Compound & Space group & System & Theory & Energy of formation [eV/atom] & expt. \\
\hline
Au3SeF & No. 194 & - & r2SCAN+rVV10 & -0.20 & - \\
TiAl2MgO6 & No. 1 & - & r²SCAN & -3.24 & - \\
NiZn3Te5 & No. 143 & - & r2SCAN+rVV10 & -0.39 & - \\
Sc3BiO6 & No. 11 & - & r2SCAN+rVV10 & -3.19 & - \\
Ag3KTe2 & No. 12 & - & r2SCAN+rVV10 & -0.44 & - \\
FrHgSb & P63/mmc & - & r2SCAN+rVV10 & -0.44 & - \\
Zn3O2S & No. 4 & - & r2SCAN+rVV10 & -1.38 & - \\
BiSb & No. 12 & - & r2SCAN+rVV10 & 0.03 & - \\
bcc Sn & - & no spin & r2SCAN+rVV10 & 0.18 & Sn (grey, Fd-3m): formation enthalpy -2.1 kJ/mol (relative to white Sn) \\
YAl3Te6 & P2/m & no spin & r2SCAN+rVV10 & -0.72 & - \\
Ta2ON2 & No. 115 & - & r²SCAN & -1.73 & - \\
GeWTe3 & No. 10 & - & r2SCAN+rVV10 & 0.08 & - \\
WY3N5 & No. 12 & - & r²SCAN & -1.36 & - \\
TiTa2O7 & P21/c & - & r2SCAN+rVV10 & -3.18 & - \\
ZrPd2BiS6 & No. 2 & - & r2SCAN+rVV10 & -0.78 & - \\
Ba2Ge & No. 129 & - & r²SCAN & -0.57 & - \\
NiBSb2 & No. 63 & - & r2SCAN+rVV10 & 0.20 & - \\
ThVB4 & Cmmm & - & r²SCAN & -0.71 & - \\
AuPdCo2Ge2 & No. 38 & - & r²SCAN & 0.01 & - \\
Ga2Fe & No. 139 & - & r²SCAN & 0.05 & - \\
Gd2MoO5 & P2/m & - & r²SCAN & -3.16 & - \\
ZnIn2SnO6 & Pna21 & - & r2SCAN+rVV10 & -1.86 & - \\
Nb2AgBr2F12 & No. 2 & - & rev-vdW-DF2 & -2.47 & - \\
FeCoBa4N4 & No. 11 & - & r²SCAN & -0.65 & - \\